DFT results

Formula; Case; Theory; Remark; Harmonic frequency [1/cm]
α-cristobalite SiO2(101) with 4.9 single silanols per nm²; band of the Si-O stretch of OH bonded to Hf and Si (one mode per cell) at the reacting site after the step O-HfI3* + H2S → O-HfI2(SH)* + HI (earlier: HfI4 binds at O-H and loses I as HI), 1.6 nm² cell; rev-vdW-DF2; "such values missed their lab check in r2SCAN+rVV10; the product may have lower forms"; 783